Calculated properties

| Crystal | Case | Method | Remark | Deformation energy of the surface [eV] | Deformation energy of the adsorbate [eV] | Interaction energy of the deformed adsorbate and surface [eV] | Nonlocal dispersion term of the adsorption energy [eV] |
|---|---|---|---|---|---|---|---|
| butanal adsorbed on amorphous HfO2 with 6.7 OH per nm² | adsorbed without dissociation, 0.84/nm² | r²SCAN+rVV10 | one small patch, and a learned potential made the glass; a bond of the surface opens | 2.93 | 1.79 | -5.95 | -0.38 |
| benzene adsorbed on amorphous SiO2 with 4.1 F per nm² | adsorbed without dissociation, 0.69/nm² | r²SCAN+rVV10 | one small patch, and a learned potential made the glass; the surface is metastable, as it has a lower form | 0.02 | 0.00 | -0.54 | -0.41 |
| HNMe2 adsorbed on amorphous Al2O3 with 7.2 F per nm² | coverage 0.90 per nm², intact | r²SCAN+rVV10 | one small patch, and a learned potential made the glass; the surface is metastable, as it has a lower form | 0.59 | 0.06 | -2.71 | -0.24 |
| Al(NMe2)3 adsorbed on Si(100)-(2×1), with one OH and one H on each dimer, and every OH on the same side of the row | adsorbed without dissociation, 0.85/nm² | r²SCAN+rVV10 | at best metastable, as a reacted form is lower in r2SCAN+rVV10 | 0.40 | 0.69 | -2.61 | -0.53 |